GGA-PBEsol gives NbTiSi₂ in Pmn2₁ an elastic Debye temperature of 591.9 K.
GGA-PBEsol predicts that NbCu in P4/mmm has an elastic Debye temperature of 356.4 K.